DFT results

PET-MAD-S 1.6 (machine-learned potential) run on KYSeTe (R3m) finished: formation energy per atom = -1.88 eV atom⁻¹
DFT-LDA run on chalcopyrite ZnGeAs2 (I-42d), at 2 GPa finished: lowest optical-branch frequency at the BZ center (negative for an imaginary mode) = 65.44 cm^-1
PBEsol+SOC run on orthorhombic Ti2MnVPt4 (Cmmm) (remark: doubtful) finished: density of states within about 0.2 eV of the Fermi energy = 0.997 states/eV per atom, largest local magnetic moment (spin contribution) = 3.318 μB, maximum absolute local orbital moment = 0.029 μB
r2SCAN+rVV10 run on CaAuB (P-6m2), on the lattice of CaIrB (remark: doubtful) finished: average Fermi velocity = 6.012 10⁵ m/s